Simulation summary

When a superlattice of alternating (001) layers of rock-salt SrO and BaO (1/1 cation-plane stacking, stress-free, P4mm, pseudocubic a ≤ b) is calculated with LDA (remark: the same calculation in PBEsol on the r2SCAN+rVV10 structure missed its lab check), the optical permittivity along a is 4.17, the optical permittivity along b is 4.17 and the optical permittivity along c is 4.12.

We ran PBEsol on a rutile TiO2 supercell (8 formula units) with 1 Si substituting for Ti (-2% biaxially strained (001) layer, C2/m symmetry, axes in the ideal rutile setting, a ≤ b) (remark: the same calculation in PBEsol on the r2SCAN+rVV10 structure missed its lab check) and found that its optical permittivity along a is 6.85, its optical permittivity along b is 6.85 and its optical permittivity along c is 7.96.

We ran PBEsol on perovskite SrTiO3 with 7 Sn for Ti in 8 formula units (one quasi-random cell, stress-free, space group P-1, pseudocubic axes a ≤ b ≤ c) (remark: the same calculation in PBEsol on the r2SCAN+rVV10 structure missed its lab check) and found that its optical permittivity along a is 4.58, its optical permittivity along b is 4.59 and its optical permittivity along c is 4.60.

When a rutile TiO2 supercell (8 formula units) with 4 Zr substituting for Ti (one SQS supercell relaxed to zero stress, Cm symmetry, parent rutile axes, a ≤ b) is calculated with LDA (remark: the same calculation in PBEsol on the r2SCAN+rVV10 structure missed its lab check), the optical permittivity along a is 5.96, the optical permittivity along b is 5.96 and the optical permittivity along c is 6.88.

When a rutile-type TiO2–SnO2 superlattice with (001) interfaces (2/2 cation-plane stacking, stress-free, P-421m symmetry, parent rutile axes (a ≤ b)) is calculated with LDA (remark: the same calculation in PBEsol on the r2SCAN+rVV10 structure missed its lab check), the optical permittivity along a is 5.76, the optical permittivity along b is 5.76 and the optical permittivity along c is 6.31.

We ran LDA on Ba-substituted perovskite SrTiO3 (3 Ba on Sr sites per 4 formula units) (lowest-energy configuration found, zero stress, space group Pm, pseudocubic axes with a ≤ b ≤ c) (remark: the same calculation in PBEsol on the r2SCAN+rVV10 structure missed its lab check; a lower form of the perovskite cell exists) and found that its optical permittivity along a is 6.42, its optical permittivity along b is 6.29 and its optical permittivity along c is 6.29.

We ran PBEsol on r2SCAN+rVV10 geometries on CaHfO3 perovskite ((111)-oriented film under +2% biaxial strain, space group P21/c, pseudocubic setting with a ≤ b ≤ c) (remark: this method missed its lab check) and found that its optical permittivity along a is 4.45, its optical permittivity along b is 4.45 and its optical permittivity along c is 4.41.

When Ca4Ti3O10 in the Ruddlesden-Popper structure (P21/c, fully optimized at zero pressure, axes referred to the Ruddlesden-Popper aristotype, a ≤ b) is calculated with LDA (remark: the same calculation in PBEsol on the r2SCAN+rVV10 structure missed its lab check; the Ruddlesden-Popper cell can't hold tilts that may lower it), the optical permittivity along a is 5.72, the optical permittivity along b is 5.72 and the optical permittivity along c is 5.52.